With HSE06, we obtain for Cl6 Cs1 Na1 Sr2 [#146] a calculated band gap Eg of 6.4 eV. Calculations on Ac1 Cs1 S2 [#166] with HSE06 yield a calculated band gap Eg of 3.6 eV. With HSE06, we obtain for Mo1 O7 Se1 Zn2 [#4] a calculated band gap Eg of 5.3 eV. With HSE06, we obtain for Br3 La3 Si1 [#214] a calculated band gap Eg of 0.0 eV. With r2SCAN+rVV10, we obtain for Zn4(C2O4)(PO4)2·2H2O [#14] a calculated band gap Eg of 3.9 eV. With HSE06, we obtain for Na3 Pa1 Se6 Sn2 [#12] a calculated band gap Eg of 1.7 eV. With HSE06, we obtain for K3TaPoSe3 [R3m] a calculated band gap Eg of 2.6 eV. Calculations on Hf2 K2 O5 [#52] with HSE06 yield a calculated band gap Eg of 6.1 eV. With HSE06, we obtain for beta-As2Te3 [#166] a calculated band gap Eg of 0.5 eV. When As2Te3 (C2/m) is measured, the band gap is 1.0 eV (298 K). With HSE06, we obtain for In2 S6 Ti1 Zr2 [#12] a calculated band gap Eg of 0.0 eV. Calculations on Ag1 As1 Ce1 O5 [#15] with HSE06 yield a calculated band gap Eg of 3.3 eV. With HSE06, we obtain for CsYMnS3 [Cmcm] a calculated band gap Eg of 3.1 eV. With r2SCAN, we obtain for O6 Pb1 Sr5 [#12] a calculated band gap Eg of 3.5 eV. Calculations on Cd4 S3 Te1 [#160] with GW (G₀W₀@HSE06) yield a calculated band gap Eg of 1.2 eV. With r2SCAN, we obtain for B6 Ba1 Eu6 H2 O26 Si3 [#183] a calculated band gap Eg of 0.5 eV. Calculations on C2 K1 N4 Y1 [#60] with HSE06 yield a calculated band gap Eg of 5.1 eV. Calculations on Ce1 Cs3 S6 Y2 [#12] with HSE06 yield a calculated band gap Eg of 2.8 eV. Calculations on N11 P6 Rb3 [#213] with HSE06 yield a calculated band gap Eg of 5.3 eV. Calculations on Hf2TeSe3 [P-3m1] with HSE06 yield a calculated band gap Eg of 0.5 eV. Calculations on Ba2 Cl6 Ni1 [#14] with r2SCAN+U+rVV10 yield a calculated band gap Eg of 3.5 eV. Calculations on Y2Te3 [R-3m] with HSE06 yield a calculated band gap Eg of 1.5 eV. With HSE06, we obtain for AgGeSeS2 [C2/m] a calculated band gap Eg of 0.0 eV. Calculations on C7H6Cl2O3S [#2] with HSE06 yield a calculated band gap Eg of 3.6 eV. Calculations on Be1 Cd3 O4 [#31] with HSE06 yield a calculated band gap Eg of 1.8 eV.